r²SCAN+rVV10 predicts that C₁₆H₁₃BrN₂O₄S (#2) has a hole effective mass at 2° from the c axis of 1.5 m_e, an effective hole mass along a direction tilted 7° from the normal to the b–c plane of 4.0 m_e and an effective mass of holes at 2° to the ac-plane normal of 28 m_e.